| crystal | symmetry | case | theory | result |
|---|---|---|---|---|
| rhombohedral In6PAs4Sb | R3, rhombohedral | -0.5% uniaxial strain parallel to [1-100] | PBE | lattice parameter a 7.577 Å; length of lattice vector c 21.65 Å; ρ 5.263 g/cc; average nearest-neighbor distance 2.655 Å; minimum first-shell distance around As 2.674 Å; distance from arsenic to the furthest atom in its first coordination sphere 2.702 Å |
| SbVSe4 | P-6m2 | +1% biaxial strain in the (0001) plane | PBE+D3(BJ) | lattice parameter a 3.499 Å; length of lattice vector c 12.75 Å; ρ 6.002 g/cc; average nearest-neighbor distance 2.662 Å; minimum first-shell distance around Se 2.541 Å; distance from selenium to the furthest atom in its first coordination sphere 2.782 Å |
| monoclinic LaTa3O9 | C2/m, monoclinic | +1% uniaxial strain parallel to [010] | PBEsol | lattice parameter a 16.57 Å; unit-cell edge length b 5.596 Å; length of lattice vector c 9.646 Å; ρ 7.484 g/cc; average nearest-neighbor distance 2.004 Å; minimum first-shell distance around O 1.897 Å |
| WCrO6 | P4/mmm | at 12 GPa | PBEsol | lattice parameter a 3.667 Å; length of lattice vector c 7.253 Å; ρ 5.649 g/cc; average nearest-neighbor distance 1.803 Å; minimum first-shell distance around W 1.834 Å; distance from tungsten to the furthest atom in its first coordination sphere 1.874 Å |
| Ru2GeSi | P4/mmm | +1% biaxial strain in the (110) plane | r2SCAN | lattice parameter a 2.959 Å; length of lattice vector c 6.013 Å; ρ 9.556 g/cc; average nearest-neighbor distance 2.542 Å; minimum first-shell distance around Ru 2.526 Å; distance from ruthenium to the furthest atom in its first coordination sphere 3.121 Å |
| trigonal MgSnN2 (magnesium tin nitride) | P3m1, trigonal | at a pressure of 16 GPa | PBEsol | lattice parameter a 3.317 Å; length of lattice vector c 5.311 Å; ρ 5.613 g/cc; average nearest-neighbor distance 1.986 Å; minimum first-shell distance around Mg 1.989 Å; distance from magnesium to the furthest atom in its first coordination sphere 2.033 Å |
| WSeS | P-6m2 | +2.4% biaxial strain in the (0001) plane | PBE+D3(BJ) | lattice parameter a 3.293 Å; length of lattice vector c 24.74 Å; ρ 8.431 g/cc; average nearest-neighbor distance 2.479 Å; minimum first-shell distance around Se 2.538 Å; distance from selenium to the furthest atom in its first coordination sphere 2.545 Å |
| trigonal TaSiC2 | P3m1, trigonal | under biaxial strain of +1% in the (0001) plane | PBE | lattice parameter a 3.259 Å; length of lattice vector c 16.39 Å; ρ 7.704 g/cc; average nearest-neighbor distance 1.979 Å; minimum first-shell distance around Ta 2.033 Å; distance from tantalum to the furthest atom in its first coordination sphere 2.167 Å |
| Hf3NbO8 | P-4m2 | - | r2SCAN | lattice parameter a 3.558 Å; length of lattice vector c 10.28 Å; ρ 9.654 g/cc; average nearest-neighbor distance 2.046 Å; minimum first-shell distance around Nb 2.034 Å; distance from niobium to the furthest atom in its first coordination sphere 2.034 Å |
| tetragonal WGeSi | I4mm, tetragonal | under biaxial strain of +1.5% in the (001) plane | PBE | lattice parameter a 3.335 Å; length of lattice vector c 8.032 Å; ρ 10.58 g/cc; average nearest-neighbor distance 2.639 Å; minimum first-shell distance around Ge 2.626 Å; distance from germanium to the furthest atom in its first coordination sphere 2.737 Å |
| rhombohedral Pb2SSe | R-3m, rhombohedral | - | PBEsol | lattice parameter a 4.246 Å; length of lattice vector c 20.79 Å; ρ 8.063 g/cc; average nearest-neighbor distance 2.983 Å; minimum first-shell distance around S 2.963 Å; distance from sulfur to the furthest atom in its first coordination sphere 2.963 Å |
| rhombohedral Ru2Cu3 | R-3m, rhombohedral | under biaxial strain of -1% in the (0001) plane | PBEsol | lattice parameter a 2.600 Å; length of lattice vector c 31.51 Å; ρ 10.61 g/cc; average nearest-neighbor distance 2.537 Å; minimum first-shell distance around Ru 2.571 Å; distance from ruthenium to the furthest atom in its first coordination sphere 2.655 Å |